Computed values

cesium manganese bismuth chloride CsMnBiCl6 in P312, No. 149 by AM05 -> magnetic moment 0.56 μB/atom
copper tungsten oxide CuWO4 in P21/c, No. 14, (001) surface plane, 10.5 Å film by PBEsol (remark: not the ground state; doubtful: two programs disagree under PBEsol) -> magnetic moment 0.17 μB/atom
intermetallic VRu, (110) slab, about 8 Å thick, with Mn for the outermost Ru by PBEsol (remark: doubtful) -> magnetic moment 0.06 μB/atom
intermetallic Rh2Co5Ni (11-20) in R3m, No. 160, 3.8 Å film by PBEsol -> magnetic moment 1.43 μB/atom
intermetallic La3Co2Ni4 (010) in C2/m, No. 12, 5.9 Å film by PBEsol (remark: doubtful: the cell isn't fully relaxed) -> magnetic moment 0.28 μB/atom
intermetallic Co3Ga, (100) slab, about 7 Å thick, with Sn for the outermost Ga by HSE06 -> magnetic moment 1.29 μB/atom
intermetallic FeSn4 (101) in P4/mcc, No. 124, 4.2 Å film by HSE06 -> magnetic moment 0.51 μB/atom
intermetallic Pt4NiAl2Co3 in Amm2, No. 38 by PBEsol -> magnetic moment 0.55 μB/atom